crystal; space group; theory; result
Nb3Se; Pm-3n; GGA-PBEsol; density of states within about 0.4 eV of the Fermi level 0.553 states/eV per atom
Nb2WMo3; Cmmm; GGA-PBEsol; "density of states within about 0.4 eV of the Fermi level 0.543 states/eV per atom; shear modulus (Hill average) 107.1 GPa; Young's modulus (Hill average) 281.8 GPa; Poisson's ratio (Hill average) 0.315; longitudinal speed of sound in a polycrystal 5.912 km/s; transverse speed of sound in a polycrystal 3.071 km/s"